formula  symmetry  functional  remark  mixing energy relative to Se and S in the Pm-3m structure [meV atom⁻¹]
SeS  P4/mmm  rev-vdW-DF2  doubtful: the cell and its end members may not have kept one structure  8.658
SeS3  Im-3m  PBEsol+D3(BJ)  doubtful: the cell and its end members may not have kept one structure  7.589